Computed values

LAK ΔSCF on r²SCAN geometries gives an In atom (neighbours O at 2.05, 2.09, 2.12, 2.12 and 2.23 Å; nearest metal Zn at 2.97 Å) in InGaZnO4 in the amorphous phase (defect-free, quenched sample 3) (remark: not checked against measurements; a learned potential made the glass) a ΔBE(In 3d) relative to the In mean in the defect-free film of -0.04 eV.
LAK ΔSCF on r²SCAN geometries predicts that an In atom (neighbours O at 2.09, 2.12, 2.14, 2.22, 2.33 and 2.34 Å; nearest metal In at 3.37 Å; 2.57 Å from the defect) at interstitial H (charge +1; as a hydroxyl; nearest metals In at 2.5 Å, In at 2.6 Å, In at 2.7 Å, In at 2.8 Å and In at 3.0 Å) in In2O3 in the amorphous phase (remark: not checked against measurements; a learned potential made the glass; without the cell's charged background, about 0.2 eV higher per unit of positive charge) has a ΔBE(In 3d) relative to the In mean in the defect-free film of -0.01 eV.